compound & symmetry & case & method & D(E) averaged from about 0.4 eV below to about 0.4 eV above E$_F$ [states/eV per atom] \\
\hline
Hf$_3$InN$_4$ & Pm-3m, No. 221 & substitutional Sn on the In site, 1/4 substitution & WC & 0.283 \\